DFT results

formula & system & theory & remark & result \\
\hline
non-crystalline SiO$_2$ & reaction Si-O + HCl → Si-Cl + H-O of one molecule with one Si-O bond, one bond selected for low E$_{TS}$, r = 1.63 Å, CN(attacked Si) = 4 O, CN(leaving O) = 2 Si, θ(Si–O–Si) = 122° & r2SCAN+rVV10 & this method missed its lab check on reaction energies; a learned potential made the glass & energy of the product minus that of the free molecule plus the empty glass 0.37 eV \\
the reaction CNH2* → NH2* + C* on Mo(321) & - & optB88-vdW//rev-vdW-DF2 & not checked against measurements & reaction energy for separately adsorbed reactants and products -1.13 eV \\
loss of H from cyclo[C(C(CH$_2$)$_2$)CH(O)CHC(CH$_2$)CHCH]* to the surface, giving cyclo[C(C(CH$_2$)$_2$)CH(O)CHC(CH)CHCH]* + H*, on Ru(0001) & - & r2SCAN+rVV10//rev-vdW-DF2 & not checked against measurements & reaction energy for separately adsorbed reactants and products 0.36 eV \\
bare copper(111) & reaction MoCl5 → MoCl4* + Cl* at a full inhibitor layer of pyridine (bound by pyridine → C5H4N* + ½ H2; 4.7 per nm²), cell footprint 1.48 nm² & optB88-vdW//r2SCAN+rVV10 & not checked against measurements; a product has no bond to the surface, and might desorb; the inhibitors move aside, over an unknown barrier & ΔE$_r$ for forming the adsorbed products from the non-interacting reactants -1.49 eV \\
SiBr$_3$CH$_3$* dissociation to SiBr$_3$* and CH$_3$* on the silicon-terminated hexagonal MoSi$_2$(10-11) surface & - & rev-vdW-DF2 & not checked against measurements; the surface itself rearranges & reaction energy for separately adsorbed reactants and products -0.40 eV \\
reaction Ti(N(CH3)2)* → Ti* + N(CH3)2* on Si-terminated TiSi(210) (axes b < c < a) & - & rev-vdW-DF2 & this method puts whole depositions too far uphill & reaction energy for separately adsorbed reactants and products 0.88 eV \\
bare C54-phase TiSi$_2$(001) & reaction MoCl5 → MoCl4* + Cl* at a full inhibitor layer of trimethoxy(propyl)silane (bound by Si(nPr)(OMe)3 → SiC5H13O2* + CH3O*; 1.3 per nm²), cell footprint 1.57 nm² & r2SCAN+rVV10 & not checked against measurements; other bonds change too; the inhibitors move aside, over an unknown barrier; the slab has a lower form & ΔE$_r$ for forming the adsorbed products from the non-interacting reactants -5.58 eV \\
the reaction CH3C(N)NCH(CH2)CH2* → CH3C(N)NCH(CH)CH2* + H* on Al/Co-terminated CoAl(110) & - & rev-vdW-DF2 & not checked against measurements & reaction energy for separately adsorbed reactants and products -0.13 eV \\
reaction Rh(hfac)(CO)* → Rh(hfac)* + CO* on Rh(111) & hfac: hexafluoroacetylacetonate & RPBE//rev-vdW-DF2 & this method puts whole depositions too far uphill & reaction energy for separately adsorbed reactants and products 0.29 eV \\
non-crystalline HfO$_2$ with 6.7 surface OH groups per square nanometer & reaction O-H* + RuCp2 → O-Ru(C5H5)* + CpH (RuCp2 = bis(cyclopentadienyl)ruthenium), cell footprint 1.19 nm² & ωB97M-V//r2SCAN+rVV10 & not checked against measurements; one patch of a glass that a learned potential made & ΔE$_r$ for forming the adsorbed products from the non-interacting reactants 0.58 eV; energy of the separated products relative to the separated reactants 1.61 eV; ΔE$_{rxn}$ (separated reactants → separated products, surface annealed) 1.28 eV; energy of desorption of the volatile product 1.03 eV \\
TiN(100) (clean surface) & reaction [C2H3O2]* + Mo(cht)(CO)3 → [C2H3O2]Mo(cht)(CO)2* + CO (Mo(cht)(CO)3 = tricarbonyl(cycloheptatriene)molybdenum) at a full inhibitor layer of acetic acid (bound by AcOH → C2H3O2* + ½ H2; 5.6 per nm²), less one molecule per cell,, cell footprint 1.78 nm² & rev-vdW-DF2//r2SCAN+rVV10 & not checked against measurements & ΔE$_r$ for forming the adsorbed products from the non-interacting reactants 1.34 eV; energy of the separated products relative to the separated reactants 1.42 eV \\
amorphous Si3N4 with 4.3 NH2 and 4.3 NH per nm², carrying the product of Mo(PhEt)2 → Mo(PhEt)* + PhEt & reaction Mo(PhEt)* + H2 → MoH(PhEt·H)*, cell footprint 1.16 nm² & optB88-vdW//r2SCAN+rVV10 & not checked against measurements; its edge-sharing tetrahedra may be unusually reactive; one patch of a glass that a learned potential made; other bonds change too; the path runs on past a lower product; the precursor's own reaction is doubtful; the reference surface relaxed to a lower form; the slab has a lower form & ΔE$_r$ for forming the adsorbed products from the non-interacting reactants 0.53 eV \\
Langmuir–Hinshelwood step cyclo[C(CHCH$_3$)CHCHCHCH](a) + O(a) → cyclo[C(CHCH$_2$)CHCHCHCH](a) + OH(a) over Ir(111) & - & r2SCAN+rVV10//rev-vdW-DF2 & not checked against measurements & reaction energy for separately adsorbed reactants and products 0.13 eV \\
the reaction H2O* + O* → 2 OH* on Al-terminated RuAl(100) & - & rev-vdW-DF2 & not checked against measurements & reaction energy for separately adsorbed reactants and products -1.03 eV \\
the reaction WCl5* + Al* → WCl4* + AlCl* on W(110) & - & r2SCAN+rVV10//rev-vdW-DF2 & this method puts whole depositions too far uphill & reaction energy for separately adsorbed reactants and products -0.76 eV \\
Si(001)-(2×1) with no spectator adsorbates around the reaction site & reaction PH* → P* + H* (decomposition of an adsorbed fragment; the group's H moves to a surface Si atom that is two bonds from its site) bridging the two atoms of one dimer (Si and Si), cell cross-section 2.36 nm² parallel to the surface & r2SCAN+rVV10 & not checked against measurements; the path was followed in a higher electronic state & reaction energy (ΔE$_{rxn}$) -0.05 eV \\
CH$_3$CH$_2$CH$_2$* → CH$_3$CHCH$_2$* + H* on Co(0001) & - & r2SCAN+rVV10//rev-vdW-DF2 & not checked against measurements & reaction energy for separately adsorbed reactants and products -0.37 eV \\
Ta(NH$_2$)Br* → Ta(NH$_2$)* + Br* on the N-terminated ε-TaN(10-11) surface & - & rev-vdW-DF2 & this method puts whole depositions too far uphill & reaction energy for separately adsorbed reactants and products 0.14 eV \\
surface decomposition of CH$_3$CH$_2$CH$_2$* to CH$_3$CHCH$_2$* + H* on the Al termination of Al$_3$Ta(110) & - & RPBE//rev-vdW-DF2 & not checked against measurements & reaction energy for separately adsorbed reactants and products 0.89 eV \\
surface reaction MoO$_2$(NH)Cl(ads) → MoO$_2$NCl(ads) + H(ads) on the Mo/N-terminated (001) plane of β-Mo$_2$N & - & rev-vdW-DF2 & this method puts whole depositions too far uphill; the program warned about an electronic state & reaction energy for separately adsorbed reactants and products 0.33 eV \\
the reaction Al(N(CH3)2)3Cl* → Al(N(CH3)2)2Cl* + N(CH3)2* on Al-terminated θ-CuAl2(001) & - & RPBE//rev-vdW-DF2 & this method puts whole depositions too far uphill & reaction energy for separately adsorbed reactants and products -0.34 eV \\
NbCl$_5$* + SiCl$_3$* -> NbCl$_4$* + SiCl$_4$* on Si-terminated NbSi$_2$ (10-12) & - & RPBE//rev-vdW-DF2 & this method puts whole depositions too far uphill & reaction energy for separately adsorbed reactants and products -0.09 eV \\
α-AlF$_3$(01-12) with an added AlF$_3$ monomer & ligand transfer F* + BCl3 → Cl* + BFCl2, which hands Cl to the added Al atom (originally bonded to 5 F; already with 2 Cl in place of as many F), simulation cell with a 1.92 nm² cross-section parallel to the surface & HSE06-D3(BJ)//r2SCAN+rVV10 & not checked against measurements; other bonds change too; the product has a lower form & net reaction energy including product desorption, relative to the separated reactants 0.26 eV; E$_{des}$(product) 0.24 eV \\
hydrogen-covered germanium (001) 2×1 surface & reaction SiH2(g) + H* → SiH3* (insertion in a surface bond) at a surface Sn atom next to Ge, cell cross-section 2.56 nm² parallel to the surface & ωB97M-V//r2SCAN+rVV10 & not checked against measurements; a structure isn't fully relaxed & E(product) − E(separated reactants) -2.85 eV \\